Simulation summary

When C1 Fe3 Ti1 (Pm-3m) is calculated with HSE06, the calculated energy gap is 0.00 eV.
We ran r2SCAN+rVV10 on Mn2 Pt1 S6 (C2/m) and found that its K_0 is 40 GPa.